At the r2SCAN+rVV10 level, the etch step (*O)3SiF + HF(g) → (*O)2SiF2 + *OH (HF breaking the Si-O back bond, with a neighbouring group of the surface as the proton's relay) on α-quartz SiO2(10-10) with 7.6 vicinal silanols per nm² (1.31 nm² cell) (remark: charges from the smooth valence density) shows an atoms-in-molecules charge on the reacting silicon atom in the transition structure of 3.27 e and an atoms-in-molecules charge on the reacting fluorine atom in the transition structure of -0.84 e.